r²SCAN gives Mg impurity in the Σ5 (001) twist GB of fcc Ir (one solute atom per 0.74 nm²) (remark: only its sign was checked against measurements) a Rice-Wang change in the work of separation per solute atom (negative if embrittling) (solute at its most stable site on either fracture surface) of -0.64 eV and a change in the work of separation per area (solute at its most stable site on either fracture surface) of -0.14 J/m².
r2SCAN+rVV10//rev-vdW-DF2 predicts that the reaction chd* → cyclo[CH2CHCHCHCHCH]* + H* on Rh(111) precovered with 11.9 H per nm² (1.01 nm² cell, chd: 1,3-cyclohexadiene) (remark: the same calculation in rev-vdW-DF2 missed its lab check on clean surfaces' barriers; any barrier to entering the layer is left out; the slab's lower magnetic state isn't used) has an energy of the transition state relative to the gas-phase reactant of -1.88 eV.
r2SCAN+rVV10 predicts that a shorted MFM stack of IrAl(110)/o-HfO2(001) (Pca21)/IrAl(110) (8 cation planes thick, CsCl-type IrAl strained to fit the film, abrupt single-domain model, polarization counted from cubic fluorite, polarized from bottom to top, with one O moved from the film's outermost layer into the electrode at the top interface, one per 79 Å², neutral cell, planes counted from the interface that the polarization points away from) (remark: not checked against measurements) has a defect-induced band shift relative to the Fermi level in cation plane 7 of -0.16 eV and a defect-induced band shift relative to the Fermi level in cation plane 8 of -0.08 eV.
r2SCAN+rVV10 with HSE06 band edges predicts that the Br_S defect in wurtzite CdS (with the pure elements as reservoirs) (remark: not checked against measurements) has a formation energy with Fermi level in mid gap of -0.29 eV and a most stable charge with Fermi level in mid gap of 1 e.
PBE0-D3(BJ)//ωB97X-D3(BJ) gives gas-phase silyl group transfer between IrCl3 and SiH2Cl2 producing Ir(SiHCl2)Cl2 and HCl (remark: not checked against measurements; strong spin-orbit coupling is left out) a transition-state enthalpy at 298 K (relative to the separated reactants, triplet path, step 1 of 2) of -99.9 kJ/mol.
HSE06 gives the B_Si-Ni_i associate in Si (charge 0, spin 1/2, about Cs symmetry) a net spin on all the B atoms of 0.05 electrons, a net spin on all the Ni atoms of 0.81 electrons and a net spin on all the Si atoms of 0.14 electrons.
PBEsol gives Co_Ru substitutional defect at the coincidence-site interface of RuAl(110) and TiN(111) with N termination of TiN (one solute atom per 1.64 nm², matched at 13:21 surface cells, rotated by 11.3°, TiN strained by 1.7% and -1.2%) (remark: the same calculation in r2SCAN missed its lab check; an idealized interface, with no sites tried inside the TiN) a Rice-Wang change in the work of separation per solute atom (negative if embrittling) (solute on the TiN fracture surface) of 0.44 eV.
PBEsol gives the band of the Si-O stretch of OH bonded to Si (mixed with the bend of OH bonded to Si; motion of the slab's own bonds; the lower in wavenumber of 2 such; 2 modes per cell) at the reacting site after the step O-Ru(C5H5)* + H2O + H2O → O-Ru(OH)* + CpH + H2O (earlier: RuCp2 binds at O-H and loses Cp as CpH) on SiO2(101) (α-cristobalite, 4.9 single silanols/nm²) (1.6 nm² cell) (remark: such values missed their lab check in r2SCAN+rVV10; the product may have lower forms) a harmonic wavenumber (intensity-weighted mean) of 873 cm-1.
DD-r2SCAN gives Mg on Si's site next to a vacancy of C in 4H-SiC (P63mc) (in its lowest form at each charge) (remark: not checked against measurements) a relaxation volume (charge -1, Fermi level at the valence band top) of 4.5 Å³, a relaxation volume (charge -1, Fermi level at the conduction band bottom) of 4.1 Å³, a slope of the formation energy with tensile biaxial strain in the (001) plane (charge -1, Fermi level at the valence band top) of 4 meV/%, a slope of the formation energy with tensile strain under uniaxial stress along [100] (charge -1, Fermi level at the valence band top, minimum over orientations) of -14 meV/% and a slope of the formation energy with tensile strain under uniaxial stress along [100] (charge -1, Fermi level at the valence band top, maximum over orientations) of 32 meV/%.
r2SCAN on r2SCAN+rVV10 geometries predicts that a free-standing Hf0.5Zr0.5O2 slab (parent phase: polar orthorhombic Pca21, orientation: (010), cation layers: 6) (polar axis c, Hf and Zr in alternate planes, 2×1 cell, bare, doped with 2 Y for Hf and 1 O vacancy per 53 Å² cell, dopants in the second cation layer) (remark: not checked against measurements; includes a move of the O vacancy to the surface) has a solution energy (taking up bixbyite Y2O3 and giving off monoclinic HfO2) of -0.030 eV per Y and a change on doping in the vacuum-level step (face near the dopants minus far face) of -0.90 eV.
ωB97M-V/C-PCM//B3LYP-D4 predicts that the Si–O cleavage reaction Si(OSiH3)(CH3)2–OSiH3 + OH⁻ + N(CH3)4⁺ in water (cluster model of low-κ OSG) (3 further explicit waters, etchant at 1 mol/L, its parts already together, associative path) (remark: this method missed its lab check) has a Gibbs energy barrier at 25 °C (largest rise from the reactants or any minimum reached first) of 53.2 kJ/mol and a log10 of the Eyring rate per bond in s⁻¹ (25 °C, 1 mol/L of preassociated etchant) of 3.5.
HSE06 predicts that the F_N-Fe_Ga associate in GaN (charge +2, spin 5/2, about Cs symmetry, nucleus: Ga with 4 N at 1.93 to 1.97 Å, 3.1 Å from the atom with the most spin, mean of 2 alike) (remark: the isotropic part lacks core polarization) has an isotropic ⁶⁹Ga hyperfine coupling a of 4.59 MHz and an axial ⁶⁹Ga hyperfine coupling b (A∥ = a + 2b) of 1.13 MHz.
HSE06-D3(BJ) on r2SCAN+rVV10 geometries predicts that a bilayer of BiTeI (I-Bi-Te from the bottom) on BiTeI (Te-Bi-I from the bottom) in AbC AcB stacking (sites lettered from the bottom, anions in capitals) (remark: not checked against measurements) has an electrostatic potential step (vacuum above minus below) of 3.8 mV.
RPBE gives Zn replacing Al at the coincident-site interface formed by Al-terminated θ-CuAl2(001) and TiN(001) (one solute atom per 0.72 nm², matched at 1:4 surface cells, rotated by 0°, TiN strained by 0.3% and 0.3%) (remark: not checked against measurements; an idealized interface, with no sites tried inside the TiN) a segregation energy from a substitutional site in bulk CuAl2 (negative if bound) (most stable site) of 0.00 eV.
binary-encounter-Bethe (BEB) theory on G0W0 levels//ωB97X-D3(BJ) gives gaseous Y(MeCp) (name: (methylcyclopentadienyl)yttrium) (remark: not checked against measurements; a ground state's spin is unsure) a total electron-impact ionization cross section at 8 eV of 2.63 Å², a total electron-impact ionization cross section at 10 eV of 4.50 Å², a total electron-impact ionization cross section at 12 eV of 6.26 Å², a total electron-impact ionization cross section at 15 eV of 8.75 Å², a total electron-impact ionization cross section at 20 eV of 12.9 Å² and a total electron-impact ionization cross section at 30 eV of 18.0 Å².
harmonic transition-state theory on rev-vdW-DF2 gives cleavage of iodine from surface-bound CH3I, with CH3 and I both staying adsorbed, on Ni2Al3(10-11) terminated by aluminum (remark: this method missed its lab check on barriers) a log10 of the forward rate constant in s⁻¹ (200 °C) of 9.7, a log10 of the forward rate constant in s⁻¹ (300 °C) of 10.2, a log10 of the forward rate constant in s⁻¹ (400 °C) of 10.6, a log10 of the backward rate constant in s⁻¹ (300 °C, per site at unit coverages) of -10.4 and a log10 of the reaction probability per collision from the gas (300 °C) of 0.0.
PBEsol on HSE06 geometries gives C on O's site next to Nb on Hf's site in monoclinic HfO2 (P21/c) (charge -2, spin 1/2, on the O site with 4 Hf at a mean 2.20 Å, about C1 symmetry, nucleus: O with 2 Hf at 2.03 to 2.09 Å and 1 Nb at 2.10 Å, 2.1 Å from the atom with the most spin) an isotropic ¹⁷O hyperfine coupling a of 4.39 MHz, an axial ¹⁷O hyperfine coupling b (A∥ = a + 2b) of -2.38 MHz and a net spin on the atom (in its Voronoi cell) of 0.037 electrons.
PBEsol ΔSCF on r2SCAN+rVV10 geometries gives a C atom (in C8H22N2Si; bonded to N and 3 C; C-N 1.48 Å, C-C 1.53 Å) of reacted SiH2(NHtBu)2 (turned into C8H23N2Si (with H from the slab, on Ru)) on Ru(0001) slab with H adatoms in threefold fcc sites at full monolayer coverage (coverage 0.63 per nm²) (remark: its lab check passed, but had no case like this; other products may be lower; the hole is probably overscreened in this small cell; a charge-transfer final state, so the main line may lie higher) a core-level C 1s binding energy (from the Fermi level, calibrated to one measured line) of 286.67 eV.
RPBE//rev-vdW-DF2 gives the reaction Ni(CH2CHCH2)(Cp)* → Ni(CH2CCH2)(Cp)* + H* on Ni-terminated δ-Ni2Si(100) (axes b < a < c) precovered with 7.6 H per nm² (1.05 nm² cell) (remark: the layer rearranges into a higher form than its reference, and a lower one may exist; an adsorbate's ring lies on the surface, and has nearly left its metal; the surface itself rearranges; only an estimate, as no saddle converged; the reactant is unbound in this method, so this means little) an activation barrier from the adsorbed reactant of 1.03 eV.
r²SCAN predicts that a Ga atom (bonded to 4 O; 3.11 Å from the defect) at interstitial H (charge -1; as H on metal; nearest metals Ga at 1.5 Å, In at 2.5 Å, Ga at 2.6 Å, Ga at 3.1 Å and In at 3.4 Å) in amorphous In-Ga oxide (In:Ga = 2:1) (remark: not checked against measurements; a learned potential made the glass; usually not the lowest form at this charge; includes a lasting rearrangement of the glass; without the cell's charged background, about 0.2 eV higher per unit of positive charge; with the core hole its sign may differ) has an initial-state Ga 1s binding-energy shift (relative to its element's mean in the defect-free film) of 0.02 eV and an initial-state Ga 1s binding-energy shift (relative to the same atom without the defect) of 0.26 eV.
r²SCAN gives germanium-doped GaSb (F-43m) with a dopant concentration of 5.5×10²⁰ atoms/cm³ (3.12% of the antimony replaced) (periodic array of neutral dopants, at the undoped r2SCAN+rVV10 lattice, site symmetry -43m) (remark: not checked against measurements) a mean nearest-neighbor distance of Ge of 2.458 Å, a displacement of Ge from the lattice site of 0.00 Å and a mean nearest-neighbor distance of the replaced atom in the undoped host of 2.643 Å.
HSE06 ΔSCF on r2SCAN+rVV10 geometries predicts that an N atom (in C6H18N3Zr; bonded to 2 C and Zr) of the adsorbed product of the step Zr(NMe2)4 → Zr(NMe2)3* + NMe2* on bare wurtzite ZnO(10-10) surface (coverage 0.75 per nm²) (remark: its lab check passed, but had no case like this; the product may have lower forms) has a core-level N 1s binding energy (from the vacuum level of the adsorbate-free surface, calibrated to one measured line) of 403.29 eV.
r2SCAN+rVV10 on rescaled r2SCAN geometries gives the F_i defect in Ta2AlC (No. 194) (under 1 bar of F2, if no compound forms) (remark: not checked against measurements; beyond the dilute limit, so only a formal value) a log10 of the solubility in F atoms per host atom (100 °C) of 28.7, a log10 of the solubility in F atoms per host atom (400 °C) of 13.9 and a log10 of the solubility in F atoms per host atom (800 °C) of 7.2.
TASK gives an O vacancy near the interface of m-HfO2(001) on a-SiO2 (0.8 Å into the monoclinic HfO2 from interface 2) (remark: one site in one model; one charge is only metastable; the same calculation in HSE06 missed its lab check) a transition level above valence band of monoclinic HfO2 (-1/-2) of 5.53 eV.